DFT results

Q: What does r2SCAN meta-GGA give for rhombohedral Sr4Te3 in R-3m (under an applied pressure of 1 GPa)?
A: The a is 4.618 angstrom, the c-axis lattice parameter is 45.56 angstrom, the calculated density is 4.342 g/cm³, the average nearest-neighbour interatomic distance is 3.300 angstrom, the smallest first-neighbour distance of tellurium is 3.295 angstrom and the largest Te–ligand distance in the first coordination shell is 3.313 angstrom.

Task: estimate the r2SCAN meta-GGA result for tetragonal Y2NBi in P4/nmm (biaxially strained by -2% in the (110) plane).
Answer: a 4.514 angstrom, c-axis lattice parameter 8.881 angstrom, calculated density 7.358 g/cm³, average nearest-neighbour interatomic distance 2.474 angstrom, smallest first-neighbour distance of bismuth 3.153 angstrom and largest Bi–ligand distance in the first coordination shell 3.845 angstrom